Computed values

* rhombohedral Dy<sub>2</sub>Fe<sub>17</sub>C<sub>3</sub> (space group R-3m), (11-20) surface: the study of adsorption in BEEF-vdW (on RPBE's structures) spread of the adsorption energy of O over BEEF-vdW's ensemble 0.39 eV, spread of the adsorption energy of C over BEEF-vdW's ensemble 0.30 eV, spread of the adsorption energy of C less that of O over BEEF-vdW's ensemble 0.58 eV